Computed values

With HSE06, we obtain for the (10-10) In$_{3}$FeSc$_{3}$Ge$_{2}$ surface [P-62m] (12.2 Å film) a WF of 3.31 eV.
With SOGGA, we obtain for the (001) Zr$_{2}$Sc$_{2}$N$_{3}$ surface [C2/m] (5.4 Å film) a WF of 3.38 eV.
Calculations on the (100) CoLaGe$_{3}$ surface [I4mm] (6.5 Å film) with PBEsol yield a WF of 4.05 eV.
Calculations on the (11-20) Sr$_{2}$P surface [R-3m] (6.7 Å film) with r2SCAN+rVV10 yield a WF of 2.46 eV.
With HSE06, we obtain for the (110) Pd$_{2}$Sc$_{3}$ surface [P4/mmm] (4.6 Å film) a WF of 3.17 eV.
With LDA, we obtain for the (001) ordered InAs$_{0.6}$Sb$_{0.4}$ surface [C2/m] (13.1 Å film) a WF of 4.49 eV.
With HSE06, we obtain for the $\mathrm{Mo_{Nb}}$ defect in a sheet of NbAsSe$_{5}$ (1 in 4) (remark: doubtful) a WF of 4.78 eV.
Calculations on the (100) Al$_{2}$ZnPtCa surface [I4mm] (12.4 Å film) with r2SCAN yield a WF of 3.94 eV.
Calculations on the (110) surface of MgScRhPd [F-43m] (11.2 Å film) with r2SCAN yield a WF of 4.04 eV.
Calculations on the (100) Co$_{4}$Fe$_{5}$Ge surface [C2/m] (17.2 Å film) with r2SCAN yield a WF of 4.29 eV.
Calculations on the (010) CrZr$_{2}$N$_{3}$ surface [Immm] (6.7 Å film) with HISS (remark: doubtful) yield a WF of 2.93 eV.
Calculations on the (110) surface of Rh2CoAl [Fm-3m] (8.3 Å film) with HSE06 yield a WF of 4.70 eV.
With PBEsol, we obtain for the (110) Au$_{4}$Nb surface [I4/m] (13.5 Å film) a WF of 5.20 eV.
With WC, we obtain for a (100)-oriented slab of HfO$_{2}$ (hafnium oxide) (about 7 Å thick, with Se for the outermost O) (remark: doubtful) a WF of 3.95 eV.
With HSE12, we obtain for the (11-20) PtBa surface [P6$_{3}$/mmc] (7.5 Å film) (remark: doubtful) a WF of 2.16 eV.
Calculations on the (100) surface of SrPt2GaAl [I-4m2] (4.2 Å film) with TM yield a WF of 3.41 eV.
With r2SCAN, we obtain for the (001) PtCaBa surface [P4/nmm] (16.1 Å film) a WF of 2.55 eV.
Calculations on the (11-20) PtCsF$_{6}$ surface [R-3m] (12.0 Å film) with r2SCAN+SOC yield a WF of 7.98 eV.
With r2SCAN, we obtain for a 2D sheet of SnVSSe$_{3}$ [Pm] (1 layer) a WF of 5.82 eV.
With r2SCAN, we obtain for the (010) Ga$_{3}$V$_{4}$Ta surface [Immm] (10.3 Å film) a WF of 4.96 eV.
With PBEsol, we obtain for the $\mathrm{Te_{P}}$ defect (site 2 of 5) in a sheet of AsP$_{5}$ (1 in 25) (remark: doubtful) a WF of 4.11 eV.
Calculations on a (001) slab of CoSe$_{2}$ (cobalt diselenide) [Fd-3m] (9.6 Å film) with LDA yield a WF of 5.29 eV.
With HSE12s, we obtain for the (100) Ga$_{2}$BaGe$_{2}$ surface [I4/mmm] (4.5 Å film) a WF of 3.59 eV.
With LDA, we obtain for the (110) Pt$_{4}$Mo$_{5}$ surface [I4/mmm] (17.7 Å film) a WF of 4.53 eV.
With r2SCAN+D3(BJ)+SOC, we obtain for the (100) Ga$_{2}$Pt$_{2}$Ba surface [P4/nmm] (8.9 Å film) a WF of 3.38 eV.
With PBEsol, we obtain for a (100)-oriented slab of RhLaSb$_{2}$ (about 13 Å thick (on the ordered crystal's own axes), with Sm for the outermost La) a WF of 3.74 eV.
Calculations on the (101) GaZn$_{4}$Pt$_{5}$ surface [P4/mmm] (8.4 Å film) with r2SCAN yield a WF of 4.90 eV.
Calculations on vanadium replacing tungsten in a sheet of WAg$_{2}$Se$_{4}$ (1 in 4) with PBEsol yield a WF of 5.38 eV.
With PBEsol, we obtain for the (11-20) Ni$_{3}$Co surface [R-3m] (6.1 Å film) a WF of 4.62 eV.
With PBEsol, we obtain for a (0001) film of V4Mo (about 9 Å thick ({111} on the underlying cubic axes), with Nb for the outermost V) a WF of 3.35 eV.
Calculations on a (0001)-oriented slab of Co$_{5}$Ru$_{2}$ (about 14 Å thick ({111} on the underlying cubic axes), with Ir for the outermost Ru) with HSE06 yield a WF of 5.52 eV.
With PBEsol, we obtain for the (101) surface of MnFe2Ni3 [P4/nmm] (9.9 Å film) a WF of 4.41 eV.